r²SCAN run on hexagonal aluminum nitride (space group P6_3mc), cleavage through a sheet of interstitial Fe in the (10-10) plane, wurtzite (B4), planar density of Fe: 1.62 at./nm² (1 per 4 planar primitive cells), electrically neutral cell, cut through the 1.79 Å interlayer gap, termination: Al and N on both sides, Fe on the relaxed post-cleavage surface (remark: may depend on the slab's thickness; may be a surface state) finished: energy to raise an electron from the highest filled state to the vacuum level at the face with Fe = 4.34 eV